crystal, case, method, remark, result
"amorphous mixed oxide of indium, gallium and zinc in the atomic proportions 10:1:1", "O atom (neighbours In at 2.11 Å (which has 5 O), In at 2.23 Å (4 O), In at 2.25 Å (5 O), In at 2.34 Å (5 O); 2.09 Å from the defect) at an O vacancy (charge +2; the missing O was bonded to 4 In; nearest metals In at 2.1 Å, In at 2.3 Å, In at 2.7 Å, In at 2.9 Å and In at 3.2 Å)", r2SCAN meta-GGA, "not checked against measurements; a learned potential made the glass; without the cell's charged background, about 0.2 eV higher per unit of positive charge; with the core hole its sign may differ", "ΔEB(O 1s, initial state) with respect to the pristine-film O average 0.88 eV; ΔEB(O 1s, initial state) with respect to the same site in the defect-free cell 0.91 eV"
amorphous InGaZnO4 cooled from the melt at 270 K/ps, "O atom (bonded to 2 In and 2 Zn; 3.70 Å from the defect) at interstitial H (charge +1; as a hydroxyl; nearest metals Ga at 2.5 Å, In at 2.7 Å, Zn at 3.0 Å, In at 3.2 Å and Ga at 3.6 Å)", r2SCAN meta-GGA, "not checked against measurements; a learned potential made the glass; without the cell's charged background, about 0.2 eV higher per unit of positive charge; with the core hole its sign may differ", "ΔEB(O 1s, initial state) with respect to the pristine-film O average -0.38 eV; ΔEB(O 1s, initial state) with respect to the same site in the defect-free cell 0.16 eV"
"amorphous mixed oxide of indium, gallium and zinc in the atomic proportions 1:1:4", "O atom (bonded to 1 Ga and 3 Zn; to 1 In, 1 Ga and 2 Zn without the defect; 2.79 Å from the defect) at an O vacancy (charge +2; the missing O was bonded to 1 In, 1 Ga and 1 Zn; nearest metals Ga at 1.9 Å, In at 2.1 Å, Zn at 2.3 Å, Zn at 3.2 Å and Zn at 3.3 Å)", r2SCAN meta-GGA, "not checked against measurements; a learned potential made the glass; includes a lasting rearrangement of the glass; without the cell's charged background, about 0.2 eV higher per unit of positive charge; with the core hole its sign may differ", "ΔEB(O 1s, initial state) with respect to the pristine-film O average 0.12 eV; ΔEB(O 1s, initial state) with respect to the same site in the defect-free cell 0.41 eV"
"amorphous mixed oxide of indium, gallium and zinc in the atomic proportions 5:1:3", "O atom (bonded to 1 In, 1 Ga and 1 Zn; 3.21 Å from the defect) at an O vacancy holding two H (charge +2; as one H on metal and a hydroxyl; the missing O was bonded to 3 In and 1 Ga; nearest metals Ga at 1.8 Å, In at 2.3 Å, In at 2.3 Å, In at 2.3 Å and In at 3.5 Å)", r2SCAN meta-GGA, "not checked against measurements; a learned potential made the glass; without the cell's charged background, about 0.2 eV higher per unit of positive charge; with the core hole its sign may differ", "ΔEB(O 1s, initial state) with respect to the pristine-film O average 0.17 eV; ΔEB(O 1s, initial state) with respect to the same site in the defect-free cell 0.04 eV"
"amorphous mixed oxide of indium, gallium and zinc in the atomic proportions 1:4:1", "O atom (bonded to 2 In and 1 Ga; 2.65 Å from the defect) at an O vacancy (charge +2; the missing O was bonded to 1 In and 2 Ga; nearest metals In at 2.2 Å, Ga at 2.7 Å, Ga at 2.8 Å, In at 3.3 Å and Ga at 3.5 Å)", r2SCAN meta-GGA, "not checked against measurements; a learned potential made the glass; without the cell's charged background, about 0.2 eV higher per unit of positive charge; with the core hole its sign may differ", "ΔEB(O 1s, initial state) with respect to the pristine-film O average -0.21 eV; ΔEB(O 1s, initial state) with respect to the same site in the defect-free cell 0.45 eV"
amorphous In-Ga-Zn oxide (In:Ga:Zn = 1:2:1), "O atom (bonded to 1 In and 2 Ga; 3.36 Å from the defect) at interstitial H (charge -1; as H on metal; nearest metals Zn at 1.6 Å, In at 1.9 Å, Ga at 2.8 Å, In at 2.9 Å and In at 2.9 Å)", r2SCAN meta-GGA, "not checked against measurements; a learned potential made the glass; usually not the lowest form at this charge; without the cell's charged background, about 0.2 eV higher per unit of positive charge; with the core hole its sign may differ", "ΔEB(O 1s, initial state) with respect to the pristine-film O average -0.17 eV; ΔEB(O 1s, initial state) with respect to the same site in the defect-free cell -0.10 eV"
non-crystalline In2O3, "O atom (neighbours In at 2.06 Å (which has 5 O), In at 2.17 Å (5 O), In at 2.23 Å (5 O), In at 2.45 Å (6 O)), quenched sample no. 2, free of defects", r2SCAN meta-GGA, not checked against measurements; a learned potential made the glass, "ΔEB(O 1s, initial state) with respect to the pristine-film O average 0.26 eV"
amorphous In-Ga-Zn oxide (In:Ga:Zn = 3:1:1), "O atom (bonded to 2 In and 1 Zn; to 3 In and 1 Zn without the defect; 3.02 Å from the defect) at an O vacancy holding one H (charge -1; as H on metal; the missing O was bonded to 3 In and 1 Ga; nearest metals Ga at 1.7 Å, In at 2.4 Å, In at 2.6 Å, In at 2.9 Å and In at 3.4 Å)", r2SCAN meta-GGA, "not checked against measurements; a learned potential made the glass; it may ionize in a larger cell; metals trap two of the electrons, and in HSE06 such forms are almost never as stable as charge +1; includes a lasting rearrangement of the glass; without the cell's charged background, about 0.2 eV higher per unit of positive charge; with the core hole its sign may differ", "ΔEB(O 1s, initial state) with respect to the pristine-film O average -0.30 eV; ΔEB(O 1s, initial state) with respect to the same site in the defect-free cell -0.51 eV"
"amorphous mixed oxide of indium, gallium and zinc in the atomic proportions 2:2:1", "O atom (bonded to 1 In, 1 Ga and 1 Zn; 3.88 Å from the defect) at interstitial H (charge +1; as a hydroxyl; nearest metals In at 2.5 Å, In at 2.7 Å, In at 2.7 Å, In at 2.7 Å and Zn at 2.7 Å)", r2SCAN meta-GGA, "not checked against measurements; a learned potential made the glass; includes a lasting rearrangement of the glass; without the cell's charged background, about 0.2 eV higher per unit of positive charge; with the core hole its sign may differ", "ΔEB(O 1s, initial state) with respect to the pristine-film O average -0.23 eV; ΔEB(O 1s, initial state) with respect to the same site in the defect-free cell -0.14 eV"
amorphous In-Ga oxide (In:Ga = 1:1), "O atom (bonded to 1 In and 2 Ga; 1.90 Å from the defect) at an O vacancy holding two H (charge +2; as one H on metal and a hydroxyl; the missing O was bonded to 2 In and 1 Ga; nearest metals Ga at 1.9 Å, In at 2.3 Å, In at 2.3 Å, Ga at 3.6 Å and In at 3.7 Å)", r2SCAN meta-GGA, "not checked against measurements; a learned potential made the glass; without the cell's charged background, about 0.2 eV higher per unit of positive charge; with the core hole its sign may differ", "ΔEB(O 1s, initial state) with respect to the pristine-film O average 0.52 eV; ΔEB(O 1s, initial state) with respect to the same site in the defect-free cell 0.47 eV"
a-In-Zn-O (cation ratio In:Zn = 1:5), "O atom (bonded to 1 In and 3 Zn; 2.83 Å from the defect) at interstitial H (charge +1; as a hydroxyl; nearest metals Zn at 2.4 Å, Zn at 2.4 Å, Zn at 2.4 Å, Zn at 2.5 Å and Zn at 2.5 Å)", r2SCAN meta-GGA, "not checked against measurements; a learned potential made the glass; without the cell's charged background, about 0.2 eV higher per unit of positive charge; with the core hole its sign may differ", "ΔEB(O 1s, initial state) with respect to the pristine-film O average 0.44 eV; ΔEB(O 1s, initial state) with respect to the same site in the defect-free cell -0.19 eV"
"amorphous mixed oxide of indium, gallium and zinc in the atomic proportions 1:1:2", "O atom (bonded to 1 In and 3 Zn; 2.99 Å from the defect) at interstitial H (charge +1; as a hydroxyl; nearest metals Zn at 2.2 Å, Zn at 2.4 Å, Zn at 2.5 Å, Ga at 2.5 Å and In at 2.7 Å)", r2SCAN meta-GGA, "not checked against measurements; a learned potential made the glass; without the cell's charged background, about 0.2 eV higher per unit of positive charge; with the core hole its sign may differ", "ΔEB(O 1s, initial state) with respect to the pristine-film O average 0.13 eV; ΔEB(O 1s, initial state) with respect to the same site in the defect-free cell 0.21 eV"
"amorphous mixed oxide of indium, gallium and zinc in the atomic proportions 3:1:2", "O atom (bonded to 2 In, 1 Ga and 1 Zn; 3.91 Å from the defect) at an O vacancy (charge +2; the missing O was bonded to 1 In and 3 Zn; nearest metals Zn at 2.2 Å, In at 2.3 Å, Zn at 2.5 Å, Zn at 2.5 Å and Zn at 3.4 Å)", r2SCAN meta-GGA, "not checked against measurements; a learned potential made the glass; without the cell's charged background, about 0.2 eV higher per unit of positive charge; with the core hole its sign may differ", "ΔEB(O 1s, initial state) with respect to the pristine-film O average 0.13 eV; ΔEB(O 1s, initial state) with respect to the same site in the defect-free cell 0.06 eV"
a-In-Zn-O (cation ratio In:Zn = 1:2), "O atom (bonded to 2 In and 2 Zn; 2.57 Å from the defect) at an O vacancy (charge +2; the missing O was bonded to 4 In; nearest metals In at 2.1 Å, In at 2.2 Å, In at 2.4 Å, In at 2.8 Å and Zn at 3.0 Å)", r2SCAN meta-GGA, "not checked against measurements; a learned potential made the glass; includes a lasting rearrangement of the glass; without the cell's charged background, about 0.2 eV higher per unit of positive charge; with the core hole its sign may differ", "ΔEB(O 1s, initial state) with respect to the pristine-film O average 0.19 eV; ΔEB(O 1s, initial state) with respect to the same site in the defect-free cell 0.45 eV"
"amorphous mixed oxide of indium, gallium and zinc in the atomic proportions 3:2:1", "O atom (bonded to 1 In and 2 Ga; to 2 In and 2 Ga without the defect; 3.62 Å from the defect) at interstitial H (charge +1; as a hydroxyl; nearest metals In at 2.5 Å, In at 2.7 Å, In at 2.7 Å, In at 2.9 Å and Ga at 2.9 Å)", r2SCAN meta-GGA, "not checked against measurements; a learned potential made the glass; without the cell's charged background, about 0.2 eV higher per unit of positive charge; with the core hole its sign may differ", "ΔEB(O 1s, initial state) with respect to the pristine-film O average 0.58 eV; ΔEB(O 1s, initial state) with respect to the same site in the defect-free cell 0.15 eV"
a-In-Ga-O (cation ratio In:Ga = 1:5), "O atom (bonded to 1 In and 2 Ga; to 2 In and 2 Ga without the defect; 2.45 Å from the defect) at an O vacancy (charge +2; the missing O was bonded to 1 In and 3 Ga; nearest metals In at 2.0 Å, Ga at 2.2 Å, Ga at 2.4 Å, Ga at 2.8 Å and Ga at 3.3 Å)", r2SCAN meta-GGA, "not checked against measurements; a learned potential made the glass; includes a lasting rearrangement of the glass; without the cell's charged background, about 0.2 eV higher per unit of positive charge; with the core hole its sign may differ", "ΔEB(O 1s, initial state) with respect to the pristine-film O average 0.75 eV; ΔEB(O 1s, initial state) with respect to the same site in the defect-free cell 0.45 eV"